Simulation summary

Compound	Case	Functional	Remark	Result
clean Mo(110) surface	reaction MoCl5 → MoCl4* + Cl* at a full inhibitor layer of 1-hexyne (bound by BuCCH → C6H9* + ½ H2; 5.9 per nm²), lateral cell area 1.54 nm², under 10 Pa of gas	transition-state theory on optB88-vdW//r2SCAN+rVV10	not checked against measurements; a structure isn't fully relaxed; from a constrained structure, not a true saddle; the adsorbed precursor is ionized, so this holds only at about one per cell; the final products' energy is unknown; the top may be a constrained point on the way into the layer; with estimated vibrations	lg(r_net / s⁻¹) per site, competing pathways excluded, T = 250 °C -27.9; lg(r_net / s⁻¹) per site, competing pathways excluded, T = 400 °C -22.0; lg(r_net / s⁻¹) per site, competing pathways excluded, T = 550 °C -18.1
clean W(110) surface	reaction Si2Cl6 → Si(SiCl3)Cl2* + Cl* at a full inhibitor layer of (dimethylamino)trimethylsilane (bound by SiMe3(NMe2) → SiC5H14N* + ½ H2; 2.0 per nm²), lateral cell area 1.48 nm², under 10 Pa of gas	transition-state theory on r2SCAN+rVV10	not checked against measurements; from a constrained structure, not a true saddle; other bonds change too; the inhibitors move aside, over an unknown barrier; the top may be a constrained point on the way into the layer; with estimated vibrations	lg(r_net / s⁻¹) per site, competing pathways excluded, T = 250 °C -6.5; lg(r_net / s⁻¹) per site, competing pathways excluded, T = 400 °C -5.2; lg(r_net / s⁻¹) per site, competing pathways excluded, T = 550 °C -4.4
amorphous Si3N4 with 4.3 NH2 and 4.3 NH per nm²	reaction [C2H3O2]* + MoF6 → F* + [C2H3O2]MoF5 at a full inhibitor layer of acetic acid (bound by AcOH + NH2* → C2H3O2* + NH3; 4.3 per nm²), less one molecule per cell,, 1.16 nm² cell, gas at 10 Pa	transition-state theory on r2SCAN+rVV10	not checked against measurements; a higher saddle may lie on the way; an unconfirmed saddle; its edge-sharing tetrahedra may be unusually reactive; one patch of a glass that a learned potential made; the by-product is still bonded; the slab has a lower form; with estimated vibrations	lg(r_net / s⁻¹) per site, competing pathways excluded, T = 250 °C -5.6; lg(r_net / s⁻¹) per site, competing pathways excluded, T = 400 °C -4.4; lg(r_net / s⁻¹) per site, competing pathways excluded, T = 550 °C -3.6
a-SiO2 slab with 4.1 surface OH per nm²	reaction O-H* + MoCl5 → O-MoCl4* + HCl at a full inhibitor layer of tris(dimethylamino)(methyl)silane (bound by SiMe(NMe2)3 + H* → SiC5H15N2* + C2H7N; 1.4 per nm²), lateral cell area 1.45 nm², under 10 Pa of gas	transition-state theory on r2SCAN+rVV10	not checked against measurements; from a constrained structure, not a true saddle; one patch of a glass that a learned potential made; the adsorbed precursor is ionized, so this holds only at about one per cell; the slab has a lower form; with estimated vibrations	lg(r_net / s⁻¹) per site, competing pathways excluded, T = 250 °C 0.8; lg(r_net / s⁻¹) per site, competing pathways excluded, T = 400 °C 0.4; lg(r_net / s⁻¹) per site, competing pathways excluded, T = 550 °C 0.3
clean Cu(111) surface	reaction [C4H9S]* + Hf(NO3)4 → NO3* + [C4H9S]Hf(NO3)3 at a full inhibitor layer of butanethiol (bound by BuSH → C4H9S* + ½ H2; 6.1 per nm²), less one molecule per cell,, lateral cell area 1.48 nm², under 10 Pa of gas	transition-state theory on rev-vdW-DF2//r2SCAN+rVV10	not checked against measurements; from a constrained structure, not a true saddle; the adsorbed precursor is ionized, so this holds only at about one per cell; the products lie above the transition state; with estimated vibrations	lg(r_net / s⁻¹) per site, competing pathways excluded, T = 150 °C -21.9; lg(r_net / s⁻¹) per site, competing pathways excluded, T = 250 °C -17.9; lg(r_net / s⁻¹) per site, competing pathways excluded, T = 350 °C -15.2
clean Ru(0001) surface	reaction [C2H2N3]H* + HfCp(NMe2)3 → [C2H2N3]Hf(C5H5)(NMe2)2* + HNMe2 (HfCp(NMe2)3 = (cyclopentadienyl)tris(dimethylamido)hafnium) at a full inhibitor layer of 1,2,4-triazole (bound by triazole → C2H3N3*; 3.8 per nm²), less one molecule per cell,, lateral cell area 1.57 nm², under 10 Pa of gas	transition-state theory on rev-vdW-DF2//r2SCAN+rVV10	not checked against measurements; an unconfirmed saddle; the separated products may be too high; with estimated vibrations	lg(r_net / s⁻¹) per site, competing pathways excluded, T = 150 °C 1.3; lg(r_net / s⁻¹) per site, competing pathways excluded, T = 250 °C -0.3; lg(r_net / s⁻¹) per site, competing pathways excluded, T = 350 °C -1.3
a-HfO2 slab with 6.7 surface OH per nm²	reaction O-[C6H11]* + MoCl5 → O-MoCl4* + [C6H11]Cl at a full inhibitor layer of 3-hexyne (bound by hexyne + H* → C6H11*; 2.5 per nm²), lateral cell area 1.19 nm², under 10 Pa of gas	transition-state theory on HSE06-D3(BJ)//r2SCAN+rVV10	not checked against measurements; an unconfirmed saddle; one patch of a glass that a learned potential made; the adsorbed precursor is ionized, so this holds only at about one per cell; the separated products may be too high; with estimated vibrations	lg(r_net / s⁻¹) per site, competing pathways excluded, T = 250 °C -7.7; lg(r_net / s⁻¹) per site, competing pathways excluded, T = 400 °C -6.1; lg(r_net / s⁻¹) per site, competing pathways excluded, T = 550 °C -5.1
amorphous Al2O3 with 7.2 OH per nm²	reaction O-H* + MoO2Cl2 → O-MoO2Cl* + HCl at a full inhibitor layer of tris(dimethylamino)(methyl)silane (bound by SiMe(NMe2)3 + H* → SiC5H15N2* + C2H7N; 1.8 per nm²), 1.11 nm² cell, gas at 10 Pa	transition-state theory on optB88-vdW//r2SCAN+rVV10	not checked against measurements; one patch of a glass that a learned potential made; other bonds change too; the slab has a lower form; with estimated vibrations	lg(r_net / s⁻¹) per site, competing pathways excluded, T = 250 °C 0.1; lg(r_net / s⁻¹) per site, competing pathways excluded, T = 400 °C -0.1; lg(r_net / s⁻¹) per site, competing pathways excluded, T = 550 °C -0.3
Cu native-oxide surrogate, Cu2O(100) with 5.6 bridging OH per square nanometer	reaction Ru(tmm)(CO)3 → Ru(tmm)(CO)2* + CO (Ru(tmm)(CO)3 = tricarbonyl(trimethylenemethane)ruthenium) at a full inhibitor layer of (dimethylamino)trimethylsilane (bound by SiMe3(NMe2) + H* → SiC3H9* + C2H7N; 2.8 per nm²), lateral cell area 1.43 nm², under 10 Pa of gas	transition-state theory on HSE06-D3(BJ)//r2SCAN+rVV10	not checked against measurements; from a constrained structure, not a true saddle; the final products' energy is unknown; with estimated vibrations	lg(r_net / s⁻¹) per site, competing pathways excluded, T = 150 °C -43.0; lg(r_net / s⁻¹) per site, competing pathways excluded, T = 250 °C -35.0; lg(r_net / s⁻¹) per site, competing pathways excluded, T = 350 °C -29.6
clean Pt(111) surface	reaction MoO2Cl2 → MoO2Cl* + Cl* at a full inhibitor layer of (dimethylamino)trimethylsilane (bound by SiMe3(NMe2) → SiC5H14N* + ½ H2; 1.8 per nm²), lateral cell area 1.67 nm², under 10 Pa of gas	transition-state theory on optB88-vdW//r2SCAN+rVV10	not checked against measurements; the product can fall back, so it assumes a further step that takes 1 s; with estimated vibrations	lg(r_net / s⁻¹) per site, competing pathways excluded, T = 250 °C -5.7; lg(r_net / s⁻¹) per site, competing pathways excluded, T = 400 °C -7.3; lg(r_net / s⁻¹) per site, competing pathways excluded, T = 550 °C -8.3
Si(100)-2×1:Cl, with a single Cl on every dimer atom	reaction Cl* + SiMe3(NMe2) → NMe2* + SiMe3Cl (SiMe3(NMe2) = (dimethylamino)trimethylsilane), lateral cell area 1.18 nm², under 10 Pa of gas	transition-state theory on rev-vdW-DF2//r2SCAN+rVV10	this method missed its lab check on sticking probabilities; a higher saddle may lie on the way	lg(r_net / s⁻¹) per site, competing pathways excluded, T = 150 °C -22.1; lg(r_net / s⁻¹) per site, competing pathways excluded, T = 250 °C -18.7; lg(r_net / s⁻¹) per site, competing pathways excluded, T = 350 °C -16.3; lg(r_net / s⁻¹) per site, competing pathways excluded, T = 450 °C -14.6
clean TiN(100)	reaction MoOF4 → MoOF3* + F* at a full inhibitor layer of aniline (bound by aniline → C6H6N* + ½ H2; 4.5 per nm²), less one molecule per cell,, lateral cell area 1.78 nm², under 10 Pa of gas	transition-state theory on rev-vdW-DF2//r2SCAN+rVV10	not checked against measurements; from a constrained structure, not a true saddle; with estimated vibrations	lg(r_net / s⁻¹) per site, competing pathways excluded, T = 250 °C 4.2; lg(r_net / s⁻¹) per site, competing pathways excluded, T = 400 °C 4.2; lg(r_net / s⁻¹) per site, competing pathways excluded, T = 550 °C 4.1